At the harmonic transition-state theory on rev-vdW-DF2 level, the elementary step *OH → *H + *O on Ru(10-15) (remark: this method missed its lab check on barriers) shows a log10(k_1/s⁻¹), forward step, T = 200 °C of 5.5, a log10(k_1/s⁻¹), forward step, T = 300 °C of 6.8, a log10(k_1/s⁻¹), forward step, T = 400 °C of 7.7 and a lg(k_rev/s⁻¹) at 300 °C, site-normalised, unit coverages of 2.7.
At the harmonic transition-state theory on r2SCAN+rVV10//rev-vdW-DF2 level, MoOF4* → MoF4* + O* on Mo(111) (remark: the same calculation in rev-vdW-DF2 missed its lab check on barriers; it probably has a faster way to split; a reactant or product has no intact minimum; further bonds break past the saddle) shows a log10(k_1/s⁻¹), forward step, T = 200 °C of 4.3, a log10(k_1/s⁻¹), forward step, T = 300 °C of 5.9, a log10(k_1/s⁻¹), forward step, T = 400 °C of 7.0 and a log10 of the reaction probability per gas-surface collision at 300 °C of 0.0.
According to harmonic transition-state theory on optB88-vdW//rev-vdW-DF2, F atom transfer from adsorbed SiF3CH3 to the Si-terminated (112) surface of tetragonal MoSi2, leaving SiF2CH3* (remark: the same calculation in rev-vdW-DF2 missed its lab check on barriers) has a log10(k_1/s⁻¹), forward step, T = 200 °C of 1.1, a log10(k_1/s⁻¹), forward step, T = 300 °C of 3.0, a log10(k_1/s⁻¹), forward step, T = 400 °C of 4.4, a lg(k_rev/s⁻¹) at 300 °C, site-normalised, unit coverages of -3.1 and a log10 of the reaction probability per gas-surface collision at 300 °C of -9.4.
According to harmonic transition-state theory on rev-vdW-DF2, the reaction Al(C2H5)2(Cp)* → Al(C2H5)(Cp)* + C2H5* on Al/Ir-terminated IrAl(110) (remark: this method missed its lab check on barriers) has a log10(k_1/s⁻¹), forward step, T = 200 °C of 8.9, a log10(k_1/s⁻¹), forward step, T = 300 °C of 9.7, a log10(k_1/s⁻¹), forward step, T = 400 °C of 10.3, a lg(k_rev/s⁻¹) at 300 °C, site-normalised, unit coverages of 5.7 and a log10 of the reaction probability per gas-surface collision at 300 °C of 0.0.
According to harmonic transition-state theory on rev-vdW-DF2, the surface dissociation step Si2H6(ad) → 2 SiH3(ad) on copper(111) (remark: this method missed its lab check on barriers; an adsorbate has partly split; it probably has a faster way to split) has a log10(k_1/s⁻¹), forward step, T = 200 °C of 12.4, a log10(k_1/s⁻¹), forward step, T = 300 °C of 12.5 and a log10(k_1/s⁻¹), forward step, T = 400 °C of 12.6.
According to harmonic transition-state theory on rev-vdW-DF2, the decomposition of surface-bound WO(OH)Cl2 to surface-bound WOCl2 and OH on silicon-terminated tetragonal WSi2(112) (remark: this method missed its lab check on barriers; the surface itself rearranges) has a log10(k_1/s⁻¹), forward step, T = 200 °C of 12.3, a log10(k_1/s⁻¹), forward step, T = 300 °C of 12.5, a log10(k_1/s⁻¹), forward step, T = 400 °C of 12.6 and a lg(k_rev/s⁻¹) at 300 °C, site-normalised, unit coverages of 6.0.
According to harmonic transition-state theory on RPBE//rev-vdW-DF2, the reaction Al(N(CH3)2)2(EtCp)* → Al(N(CH3)2)2* + (EtCp)* on Al/Ni-terminated NiAl(110) (remark: an earlier saddle may be higher) has a log10(k_1/s⁻¹), forward step, T = 200 °C of 7.2, a log10(k_1/s⁻¹), forward step, T = 300 °C of 8.4, a log10(k_1/s⁻¹), forward step, T = 400 °C of 9.3, a lg(k_rev/s⁻¹) at 300 °C, site-normalised, unit coverages of 7.4 and a log10 of the reaction probability per gas-surface collision at 300 °C of -10.6.
At the harmonic transition-state theory on RPBE//rev-vdW-DF2 level, CH3CHCH2* → CH3CHCH* + H* on Rh(111) shows a log10(k_1/s⁻¹), forward step, T = 200 °C of 8.5, a log10(k_1/s⁻¹), forward step, T = 300 °C of 9.3, a log10(k_1/s⁻¹), forward step, T = 400 °C of 9.8, a lg(k_rev/s⁻¹) at 300 °C, site-normalised, unit coverages of 8.1 and a log10 of the reaction probability per gas-surface collision at 300 °C of -5.6.
According to harmonic transition-state theory on r2SCAN+rVV10//rev-vdW-DF2, the splitting of the cyclic adsorbate CH2CHCHCHCHCH into adsorbed C6H6 and one hydrogen adatom on the (110) face of tungsten (remark: the same calculation in rev-vdW-DF2 missed its lab check on barriers) has a log10(k_1/s⁻¹), forward step, T = 200 °C of 12.9, a log10(k_1/s⁻¹), forward step, T = 300 °C of 12.9, a log10(k_1/s⁻¹), forward step, T = 400 °C of 13.0 and a lg(k_rev/s⁻¹) at 300 °C, site-normalised, unit coverages of 3.9.
At the harmonic transition-state theory on rev-vdW-DF2 level, the reaction Ta((CH3)3CN)(N(CH3)2)3* → Ta((CH3)3CN)(CH3NCH2)(N(CH3)2)2* + H* on Al-terminated Al3Ta(110) precovered with 15.1 H per nm² (1.86 nm² cell) (remark: this method missed its lab check on clean surfaces' barriers; may be too fast, as any rise to the separated fragments isn't counted) shows a log10(k_1/s⁻¹), forward step, T = 200 °C of -3.9, a log10(k_1/s⁻¹), forward step, T = 300 °C of -1.0, a log10(k_1/s⁻¹), forward step, T = 400 °C of 1.1 and a decadic logarithm of the reactive sticking coefficient at 300 °C in the absence of blocking by the layer of -12.5.
At the harmonic transition-state theory on optB88-vdW//rev-vdW-DF2 level, splitting of chemisorbed TiI3 into adsorbed TiI2 and an iodine adatom on Si-terminated C54-type TiSi2(111) (remark: the same calculation in rev-vdW-DF2 missed its lab check on barriers) shows a log10(k_1/s⁻¹), forward step, T = 200 °C of 9.4, a log10(k_1/s⁻¹), forward step, T = 300 °C of 9.9, a log10(k_1/s⁻¹), forward step, T = 400 °C of 10.2 and a lg(k_rev/s⁻¹) at 300 °C, site-normalised, unit coverages of 10.4.
According to harmonic transition-state theory on rev-vdW-DF2, Al(CH3)Cl* → Al(CH3)* + Cl* on Co(0001) (remark: this method missed its lab check on barriers) has a log10(k_1/s⁻¹), forward step, T = 200 °C of 12.1, a log10(k_1/s⁻¹), forward step, T = 300 °C of 12.1, a log10(k_1/s⁻¹), forward step, T = 400 °C of 12.1 and a lg(k_rev/s⁻¹) at 300 °C, site-normalised, unit coverages of 9.8.
According to harmonic transition-state theory on rev-vdW-DF2, Ta(NH2)F3(ads) → TaF3(ads) + NH2(ads) on ε-TaN(10-11) (N termination) (remark: this method missed its lab check on barriers) has a log10(k_1/s⁻¹), forward step, T = 200 °C of 6.3, a log10(k_1/s⁻¹), forward step, T = 300 °C of 7.5, a log10(k_1/s⁻¹), forward step, T = 400 °C of 8.4 and a lg(k_rev/s⁻¹) at 300 °C, site-normalised, unit coverages of 4.7.
According to harmonic transition-state theory on optB88-vdW//rev-vdW-DF2, the elementary step CH2OH* + * → CH2* + OH* on Si-terminated NbSi2(10-12) (remark: the same calculation in rev-vdW-DF2 missed its lab check on barriers) has a log10(k_1/s⁻¹), forward step, T = 200 °C of 5.5, a log10(k_1/s⁻¹), forward step, T = 300 °C of 6.9, a log10(k_1/s⁻¹), forward step, T = 400 °C of 7.8 and a lg(k_rev/s⁻¹) at 300 °C, site-normalised, unit coverages of -6.3.
According to harmonic transition-state theory on optB88-vdW//rev-vdW-DF2, the reaction ZrI4* + H* → ZrI3* + HI* on Si-terminated ZrSi2(021) (axes c < a < b) (remark: the same calculation in rev-vdW-DF2 missed its lab check on barriers; the saddle is mainly another motion than the bond's breaking) has a log10(k_f/s⁻¹) at 200 °C, per site at unit coverages of -6.2, a log10(k_f/s⁻¹) at 300 °C, per site at unit coverages of -2.7, a log10(k_f/s⁻¹) at 400 °C, per site at unit coverages of -0.2 and a lg(k_rev/s⁻¹) at 300 °C, site-normalised, unit coverages of 6.6.
According to harmonic transition-state theory on r2SCAN+rVV10//rev-vdW-DF2, CH3CH2OH* → CH3CHOH* + H* on Ir(111) (remark: the same calculation in rev-vdW-DF2 missed its lab check on barriers) has a log10(k_1/s⁻¹), forward step, T = 200 °C of 7.2, a log10(k_1/s⁻¹), forward step, T = 300 °C of 8.3, a log10(k_1/s⁻¹), forward step, T = 400 °C of 9.1, a lg(k_rev/s⁻¹) at 300 °C, site-normalised, unit coverages of 5.1 and a log10 of the reaction probability per gas-surface collision at 300 °C of -0.3.